Simulation summary

With r2SCAN+U, we obtain for rhombohedral In2CrVO6 (R3) a stiffness matrix element C11 of 328 GPa, a stiffness matrix element C12 of 182 GPa, a stiffness matrix element C13 of 131 GPa, a stiffness matrix element C33 of 244 GPa, a stiffness matrix element C44 of 61.2 GPa and a stiffness matrix element C14 of 17.3 GPa.

Calculations on monoclinic Ge4SiS6 (Cc) with r2SCAN+rVV10 yield an effective mass of holes at 9° to the a-axis of 1.3 m_e, a mh* (9° from c*) of 1.6 m_e and a hole effective mass along [010] of 2.3 m_e.

Calculations on tin-119 Mössbauer spectra of orthorhombic LaZn2Sn2 (Cmcm) with DFT-r2SCAN yield a site-averaged isomer shift δIS (CaSnO3 or SnO2 reference) of 2.22 mm/s.

Calculations on rhombohedral MnAl2Sb2(PO4)6 (R-3) with r2SCAN+U yield a volume magnetization μ0M of 0.14 T.

Calculations on neptunium-237 Mössbauer spectra of monoclinic Li2Cu2NpTe4 (C2/m) with r2SCAN+rVV10 yield a δIS (Np, rel. to NpAl2) of 13 mm/s.

With DFT-r2SCAN, we obtain for MgSnP2 (I-42d) an ab-plane hole mass of 0.66 m_e and a mh* along c of 0.56 m_e.

Calculations on orthorhombic Sc2CoAgGa4 (Amm2) with DFT-r2SCAN yield a d ln M/d ln V of 14.4 and a hydrostatic bulk modulus of 104 GPa.

With r2SCAN+U, we obtain for triclinic Ca3Co2Te2O12 (P1) an average Ca Bader charge of 1.61 e, an average Co Bader charge of 1.80 e, an average Te Bader charge of 3.43 e and an average O Bader charge of -1.28 e.